Computed values

We ran DFT (PBEsol) on Ga5Ni2RuTi2 (P4/mmm, #123) and found that its energy of formation is -0.44 eV/atom. When Cd2P2Yb (P-3m1, #164) is calculated with DFT (PBEsol), the energy of formation is -0.59 eV/atom. We ran optB88-vdW on Mg3SnSeTe3 (R3m) (remark: doubtful: it includes the strain energy of another functional's geometry) and found that its energy of formation is -0.81 eV/atom. We ran BEEF-vdW on AlYZn (P6_3/mmc, #194) and found that its energy of formation is -0.46 eV/atom. We ran DFT (PBEsol) on Fe5MnSi2 (P-4m2, #115) and found that its energy of formation is -0.37 eV/atom. Experiment gives CSi (3C, F-43m) a formation enthalpy of -62.7 kJ/mol (298 K). We ran WC on CSi (P3m1, #156) and found that its energy of formation is -0.26 eV/atom. When La2Pt (Pnma, #62) is calculated with BLYP (remark: doubtful: it includes the strain energy of another functional's geometry), the energy of formation is -0.89 eV/atom. When Fe6GaSn (P-6m2) is calculated with DFT (PBEsol), the energy of formation is -0.05 eV/atom. When AlCo4Ti5 (P4/mmm, #123) is calculated with PET-OMat-S (machine-learned potential), the energy of formation is -0.38 eV/atom. We ran SevenNet-0 (machine-learned potential) on AlFe7 (Fm-3m, #225) and found that its energy of formation is -0.06 eV/atom. When Al3AsBP3 (P3m1, #156) is calculated with r2SCAN meta-GGA, the energy of formation is -0.40 eV/atom. We ran DFT-LDA on Hg4S2SeTe (P3m1) (remark: doubtful: it includes the strain energy of another functional's geometry) and found that its energy of formation is -0.18 eV/atom. When Sr4RhAg3 (R-3m) is calculated with LAK (remark: doubtful: it includes the strain energy of another functional's geometry), the energy of formation is -0.20 eV/atom. When As2In5N3 (R3m, #160) is calculated with SG4 (remark: doubtful: it includes the strain energy of another functional's geometry), the energy of formation is 0.18 eV/atom. We ran MS1 on Ir2V (Cmcm, #63) (remark: doubtful: it includes the strain energy of another functional's geometry) and found that its energy of formation is -0.48 eV/atom. In experiments on Si2Te3 (P-31c), the formation enthalpy is -18.6 kcal/mol, or -0.161 eV/atom (298 K). When Si2Te3 (P-31m, #162) is calculated with r2SCAN+rVV10, the energy of formation is 0.01 eV/atom. We ran BEEF-vdW on BiF8K2Lu (P4/mmm, #123) (remark: doubtful: it includes the strain energy of another functional's geometry) and found that its energy of formation is -3.20 eV/atom. When Sc2AsSb (R-3m) is calculated with HSE06 hybrid DFT (remark: doubtful: it includes the strain energy of another functional's geometry), the energy of formation is -1.35 eV/atom. When BeMg2SeTe4Zn2 (Cm, #8) is calculated with PET-OMat-S+D3(BJ) (machine-learned potential), the energy of formation is -0.56 eV/atom. We ran vdW-DF2 on CdHgSeTe (Pmm2, #25) and found that its energy of formation is -0.35 eV/atom. We ran RPA@r2SCAN on GeHf2SiV2 (I4mm, #107) and found that its energy of formation is -0.67 eV/atom. We ran DFT-LDA on CuGaPt2 (P4/mmm, #123) and found that its energy of formation is -0.49 eV/atom. When Al7CoNb2Ti2 (Imm2, #44) is calculated with r2SCAN meta-GGA, the energy of formation is -0.41 eV/atom. We ran HSE06 hybrid DFT on Al3PdSr (I4mm, #107) and found that its energy of formation is -0.59 eV/atom.